DFT results

non-crystalline HfO2 carrying 6.7 OH per nm² of surface, surface Hf atom (bonded to 6 O, and to F of the adsorbate; 3.3 Å below the adsorbate-free surface's top heavy atom; one of 2 alike) beside intact adsorbed TaF5, adsorbate coverage of 0.84 per nm²
functional: r2SCAN ΔSCF on r2SCAN+rVV10 geometries
remark: its lab check passed, but had no case like this; one small patch, and a learned potential made the glass; its calibration, in a metal, may not carry over; less sure for a transition metal in a compound
binding energy Eb of the hafnium 4f7/2 level with respect to the vacuum level of the surface without adsorbates (calibrated to one measured line): 20.78 eV